Calculated properties

Calculations on the (001) surface plane of Ru2Rh in C2/c (8.5 Å film) with LDA yield a surface energy of 2.99 J/m². With r2SCAN, we obtain for the (001) surface of ZrTiO4 in P21 (5.1 Å film) a surface energy of 2.45 J/m². With LDA, we obtain for the (11-20) surface plane of MgAl2Si2 in P-3m1 (8.1 Å film) (remark: doubtful: it includes the strain energy of another functional's geometry) a surface energy of 1.04 J/m². Calculations on the (0001) surface of C40 CrSi2 in P6222 (10.6 Å film) with PBEsol (remark: doubtful: it includes the strain energy of another functional's geometry) yield a surface energy of 2.14 J/m². With r2SCAN, we obtain for the (11-20) surface plane of Au3AgIn in P3m1 (4.6 Å film) (remark: doubtful: it includes the strain energy of another functional's geometry) a surface energy of 0.79 J/m². With PBE, we obtain for the (100) surface plane of Ru2CuAl in Pmn2_1 (8.6 Å film) (remark: doubtful: it includes the strain energy of another functional's geometry) a surface energy of 1.59 J/m². With PBEsol, we obtain for the (11-20) surface plane of 2H-gallium(III) antimonide (6.5 Å film) a surface energy of 0.51 J/m². With PBEsol, we obtain for the (11-20) surface of TaNbC2 in P-6m2 (6.1 Å film) a surface energy of 2.77 J/m². Calculations on the (001) surface plane of rutile-type calcium dibromide in P4_2/mnm (11.0 Å film) with MACE-MPA-0 (machine-learned potential) yield a surface energy of 0.33 J/m². Calculations on the (010) surface plane of Mg2CdO3 in Immm (8.9 Å film) with LDA (VWN) (remark: doubtful: it includes the strain energy of another functional's geometry) yield a surface energy of 0.94 J/m². With PBE, we obtain for the (010) surface plane of ordered TaAs0.5P0.5 in Imm2 (3.4 Å film) a surface energy of 1.75 J/m². With r2SCAN, we obtain for the (10-10) surface of Hf2TiC3 in P-3m1 (5.6 Å film) (remark: doubtful: it includes the strain energy of another functional's geometry) a surface energy of 4.01 J/m². Calculations on the (010) surface plane of Ga2AlNAs2 in Imm2 (3.8 Å film) with PBE yield a surface energy of 0.38 J/m². With PBE, we obtain for the (001) surface plane of AlCu in C2/m (21.6 Å film) a surface energy of 1.01 J/m². With PBE, we obtain for the (11-20) surface plane of ordered Mg0.2Cd0.8Se0.6Te0.4 in R3m (8.8 Å film) (remark: doubtful: it includes the strain energy of another functional's geometry) a surface energy of 0.22 J/m². Calculations on the (001) surface plane of W2MoSi6 in C222 (13.2 Å film) with r2SCAN yield a surface energy of 2.11 J/m². With vdW-DF-cx, we obtain for the (001) surface plane of PdNi5 in P2/m (6.1 Å film) (remark: doubtful: it includes the strain energy of another functional's geometry) a surface energy of 2.78 J/m². Calculations on the (001) surface plane of Mg2Zn in C2/c (5.0 Å film) with MACE-MPA-0 (machine-learned potential) yield a surface energy of 0.56 J/m². With PET-OMat-S (machine-learned potential), we obtain for the (111) surface plane of Cu3Au-type Ni3Pt (8.4 Å film) a surface energy of 1.83 J/m². Calculations on the (100) surface plane of Ta2Se in P4/nmm (5.0 Å film) with r2SCAN (remark: doubtful: it includes the strain energy of another functional's geometry) yield a surface energy of 1.90 J/m². Calculations on the (110) surface plane of NaGe2N3 in Cmc2_1 (15.1 Å film) with PBE yield a surface energy of 1.03 J/m². With LDA, we obtain for the (100) surface of Ni4GeSi in Pmn21 (7.5 Å film) (remark: doubtful: it includes the strain energy of another functional's geometry) a surface energy of 2.17 J/m². Calculations on the (100) surface of InGa2Bi3 in I-4m2 (9.3 Å film) with PET-OMat-S (machine-learned potential) yield a surface energy of 0.28 J/m². With LDA, we obtain for the (110) surface plane of KHg2 in Imma (4.3 Å film) (remark: doubtful: it includes the strain energy of another functional's geometry) a surface energy of 0.44 J/m².